Simulation summary

NiAuSnSb in P3m1, (11-20) surface, 10.3 Å film / LDA / density of states within about 0.2 eV of the Fermi level: 0.535 states/eV per atom